[HSE06] Cu₂ScLuO₂S₂ in P4mm: softest optical mode frequency at q = 0 (negative if unstable) = 28.50 cm-1
[SevenNet-l3i5 (machine-learned potential)] CaHOF in R3m, +1.6% biaxial strain in the (0001) plane: softest optical mode frequency at q = 0 (negative if unstable) = 216.0 cm-1
[SevenNet-0 (machine-learned potential)] In₄CdP₄Se in R3m: softest optical mode frequency at q = 0 (negative if unstable) = 30.67 cm-1
[PBEsol] GaYP₂ in P-4m2: softest optical mode frequency at q = 0 (negative if unstable) = 61.34 cm-1
[PBEsol] SnPbS₂ in R-3m: softest optical mode frequency at q = 0 (negative if unstable) = 47.73 cm-1
[PBEsol] Ru₂YP₂ in I4/mmm, at the lattice parameters of ScRu₂P₂: softest optical mode frequency at q = 0 (negative if unstable) = 149.0 cm-1
[rev-vdW-DF2] CdSr₂I₆ in P-31m, P = 1.5 GPa: softest optical mode frequency at q = 0 (negative if unstable) = 12.72 cm-1
[rVV10] As₂SSe₂ in R-3m, under biaxial strain of -3% in the (0001) plane: softest optical mode frequency at q = 0 (negative if unstable) = 56.43 cm-1
[HSE06] Sc2S3 in Pbcn: softest optical mode frequency at q = 0 (negative if unstable) = 65.32 cm-1
[r2SCAN] Sc₂PBi in P6₃/mmc, under biaxial strain of +1% in the (11-20) plane: softest optical mode frequency at q = 0 (negative if unstable) = 56.47 cm-1
[rVV10] MgCaAsI in R-3m: softest optical mode frequency at q = 0 (negative if unstable) = 39.30 cm-1
[r2SCAN] RhAlF₆ in R-3, -3% uniaxial deformation along [1-100]: softest optical mode frequency at q = 0 (negative if unstable) = 176.2 cm-1, orientationally averaged electronic relative permittivity ε_r,∞ = 2.715, directionally averaged long-wavelength refractive index = 1.648